a freestanding ZrO2 membrane with (100) faces and 6 cation layers, derived from the polar oIII polymorph (Pca2_1) (polar axis c, 1×2 cell, bare, doped with 1 Sn for Zr per 51 Å² cell, dopants in the outermost cation layer) was studied in r²SCAN on r²SCAN+rVV10 geometries (remark: not checked against measurements; the doped film is only metastable), where its solution energy (taking up rutile SnO2 and giving off monoclinic ZrO2) equals -0.014 eV per Sn and its vacuum-level step change ΔΔE_vac (doped minus undoped, dopant side minus opposite side) equals -0.10 eV.